Computed values

Compound  Case  Functional  Remark  Result
SiH₃Cl on θ = 0.25 ML O (hcp hollows, 2×2) on Ru(0001)  coverage 0.99 per nm², intact  r2SCAN+rVV10  at best metastable, as a reacted form is lower in r2SCAN+rVV10  min. d(Cl–Ru), adsorbate Cl to surface Ru 2.57 Å; largest Δd(Si-Cl) on adsorption 0.055 Å; largest Δd(Si-H) on adsorption -0.004 Å
Cl2 adsorbed on bare RuAl(110)  coverage 1.00 per nm², reacted: split into 2 × Cl (on Al and Ru), 1 Cl-Cl bond opened  r2SCAN+rVV10  -  min. d(Cl–Ru), adsorbate Cl to surface Ru 2.46 Å; min. d(Cl–Al), adsorbate Cl to surface Al 2.38 Å
AlCl3 adsorbed on bare RuO2(110)  coverage 0.85 per nm², intact  rev-vdW-DF2  -  min. d(Cl–Ru), adsorbate Cl to surface Ru 2.38 Å